Simulation summary

PBEsol on HSE06 geometries gives the Ga_Al–V_N pair in AlN (charge +2, spin 1/2, about Cs symmetry, nucleus: Al with 4 N at 1.88 to 1.89 Å, 3.13 Å from the atom with the most spin) (remark: the isotropic part lacks core polarization) an isotropic component of the aluminum-27 hyperfine interaction of 12.8 MHz and a ²⁷Al anisotropic hyperfine constant b (A∥ = a + 2b) of 0.49 MHz.